When the oxidation of the Ge–H bond in the Ge cluster model GeH(GeH3)2-H by peracetic acid in aqueous solution (one-step oxidation pathway at c_etchant = 1 M, model with 3 additional explicit H₂O) is calculated with ωB97M-V/SMD//B3LYP-D4 (remark: this method missed its lab check; the change with temperature is unreliable; B3LYP-D4 and ωB97M-V disagree, so the saddle may be misplaced; probably too high, as this functional overestimates saddles with a long O-O bond; ωB97M-V's barriers for Ge and SiGe are far above those from measured etch rates), the ΔG‡ at 80 °C (maximum rise in G from the reactants or any prior minimum) is 134.1 kJ mol⁻¹ and the log₁₀(k_TST/s⁻¹) per bond (80 °C, [etchant] = 1 M) is -7.0.

We ran HISS + transition-state theory with r2SCAN prefactors on oxygen vacancy in 1:4:1 amorphous In-Ga-Zn oxide (In:Ga:Zn cation ratio) (averaged over sites) (remark: a learned potential made the glass; not checked against measurements; in r2SCAN it would probably ionise first at most sites; a larger cell would probably lower r2SCAN's barrier at most sites) and found that its log10(rate/s⁻¹) at T = 100 °C, vacancy migration by the lowest-barrier single hop, charge 0 is -17.8, its log10(rate/s⁻¹) at T = 250 °C, vacancy migration by the lowest-barrier single hop, charge 0 is -8.7 and its log10(rate/s⁻¹) at T = 400 °C, vacancy migration by the lowest-barrier single hop, charge 0 is -3.6.

We ran HSE06 on r2SCAN geometries on an In atom (bonded to 6 O; to 5 O without the defect; 3.86 Å from the defect) at interstitial H (charge -1; as H on metal; nearest metals Ga at 1.5 Å, In at 2.3 Å, In at 2.5 Å, In at 3.3 Å and Ga at 3.4 Å) in a-InGaO (In:Ga = 3:1) (remark: such values missed their lab check, which had only other elements; a learned potential made the glass; usually not the lowest form at this charge; includes a lasting rearrangement of the glass) and found that its ¹¹⁵In C_Q is 257 MHz.

When V_O + 2 H near the a-HfO2/a-InGaZnO4 interface (5.7 Å into the a-HfO2 from interface 1) is calculated with r²SCAN (remark: one site in one model; a lower structure may be missing; the passivant doesn't stay bonded at the defect; includes a wider rearrangement of the stack; not checked against measurements), the binding energy, positive = bound, referenced to 2 separate H interstitial atoms 5.6 Å into the amorphous HfO2, at EF = EV(a-InGaZnO4) is 0.11 eV, the binding energy (positive if bound) relative to 2 separate atoms of interstitial H 5.6 Å into the amorphous HfO2, Fermi level at mid-gap of amorphous InGaZnO4 is 0.11 eV and the binding energy, positive = bound, referenced to 2 separate H interstitial atoms 5.6 Å into the amorphous HfO2, at EF = EC(a-InGaZnO4) is 0.11 eV.

When wurtzite Al0.67Sc0.33N doped with 12.5% In on the cation sites (zero stress, one Al26Sc16In6N48 special quasirandom structure (SQS)) is calculated with r2SCAN+rVV10, the mean Born effective charge of aluminum at right angles to the c axis is 2.66 e, the mean Z*∥(Al), parallel to c is 2.73 e, the mean Born effective charge of scandium at right angles to the c axis is 3.00 e, the mean Z*∥(Sc), parallel to c is 3.29 e, the mean Born effective charge of indium at right angles to the c axis is 2.71 e and the mean Z*∥(In), parallel to c is 3.02 e.

When a free-standing (101) film of 5 cation layers cut from tetragonal (P42/nmc) HfO2 (indexed on a 3.6 × 3.6 × 5.2 Å cell, bare) is calculated with one-shot HSE06 on r2SCAN+rVV10 orbitals and geometries (remark: this method missed its lab check; it may have no barrier to the lower form; only metastable; the k-mesh can miss a band edge), the bulk-referenced ionization potential (average of the two surfaces) is 8.38 eV.

We ran CCSD(T)//ωB97X-D3(BJ) on the gas-phase dissociative ionization e⁻ + BH2(SMe) → BH(SMe)⁺ + H + 2 e⁻ (remark: not checked against measurements) and found that its 0 K thermochemical threshold energy is 11.53 eV.

When the reaction O-H* + Hf(NEtMe)4 → O-Hf(NEtMe)3* + HNEtMe (first ligand exchange) on hydroxyl-covered β-Ga2O3(010) surface bearing 5.8 terminal and 5.8 bridging OH groups nm⁻² (surface supercell of 1.37 nm²) is calculated with r2SCAN+rVV10 (remark: this method missed its lab check on barriers; a barrierless path may exist; a lower path may exist), the activation barrier from the adsorbed state is 0.12 eV, the apparent barrier referenced to separated reactants is -1.64 eV, the activation energy of the reverse reaction starting from the adsorbed products is 0.83 eV and the overall reaction barrier, maximum energy rise from any state to a subsequent state, including product desorption is 0.92 eV.

When an isolated neutral Ar–La atom pair (lowest-energy state found, separate α and β spatial orbitals) is calculated with scalar-relativistic MP2 (remark: unlike r2SCAN's), the net unpaired electron count at an internuclear distance of 1.2 Å is 3, the net unpaired electron count at an internuclear distance of 3 Å is 1, the net unpaired electron count at an internuclear distance of 3.25 Å is 1 and the net unpaired electron count at an internuclear distance of 3.5 Å is 1.

We ran rev-vdW-DF2 on CH3CHC on the Al-terminated (100) surface of RuAl (remark: this method missed its lab check) and found that its formation energy w.r.t. CH4(g) + H2(g) is 3.50 eV.

We ran HSE on HfO2, tetragonal, S.G. P42/nmc, cation sites 6.25% Si and 6.25% Ce (zero stress, one Hf28Si2Ce2O64 special quasirandom structure (SQS)) (remark: not checked against measurements; the tetragonal cell is distorted, and is tetragonal only on average; the cell is held, and may deform if free) and found that its mean optical dielectric constant is 4.41.

We ran transition-state theory on optB88-vdW//r2SCAN+rVV10 (no better than guessing on published processes) on the initial uptake of bis(2,4-dimethylpentadienyl)ruthenium after the inhibitor acetylacetone (enol) (100 Pa; a layer with a one-molecule gap in each cell wherever it stays) on clean (0001) surface of ruthenium in comparison with amorphous SiO2 bearing 4.1 OH per square nanometer (precursor partial pressure 10 Pa) (remark: r2SCAN+rVV10 missed its lab check on sticking probabilities; first steps on ideal surfaces, not a film's selectivity; one patch of a glass that a learned potential made; the limits are for a further step that takes 1 s or no time; the slab has a lower form; this approach missed its lab check on selectivity; uptake on Ru(0001) may be too high; uptake on SiO2 is rough) and found that its lower bound on log10 of the ratio of uptake rates, Ru(0001) to SiO2, at 150 °C is -1.8 and its upper bound on log10 of the uptake-rate ratio, Ru(0001) to SiO2, at 150 °C is 4.1.

We ran r²SCAN on GaAs (F-43m) (in tension along [210], other stresses relaxed) and found that its bond distance r_Ga–As (bond with the largest elongation, ε_tensile = 27.5%) is 2.759 Å and its bond distance r_Ga–As (bond with the largest elongation, ε_tensile = 30%) is 2.781 Å.

We ran transition-state theory on optB88-vdW//r2SCAN+rVV10 on bis(ethylbenzene)molybdenum adsorbed on a full inhibitor layer of trimethoxy(propyl)silane (bound by Si(nPr)(OMe)3 → SiC5H13O2* + CH3O*; 1.7 per nm²), less one molecule per cell, on clean (100) surface of TiN (supercell area of 1.78 nm²) (remark: not checked against measurements; its electronic state is in doubt; with estimated vibrations) and found that its molecular desorption activation energy from the local Arrhenius slope at 250 °C is 1.05 eV, its log10 k_des (k_des in s⁻¹) for desorption of the intact molecule at 150 °C is 5.9, its log10 k_des (k_des in s⁻¹) for desorption of the intact molecule at 250 °C is 8.3 and its log10 k_des (k_des in s⁻¹) for desorption of the intact molecule at 350 °C is 9.9.

When the reaction Cl* + H* → HCl(g) (recombinative desorption) at the two atoms of one dimer (Si-Cl and Si-H) on otherwise clean Si(001)-2×1, with one C atom just under the site (2.36 nm² cell) is calculated with r2SCAN+rVV10, the ZPE(separated products) − ZPE(initial state) is -0.08 eV.

We ran scalar-relativistic MP2 on an isolated neutral He–La atom pair (collision: head-on, energy: CM frame, electronic state: lowest found) (remark: not checked against measurements) and found that its distance of closest approach at 1000 eV is 0.2954 Å and its distance of closest approach at 3000 eV is 0.1727 Å.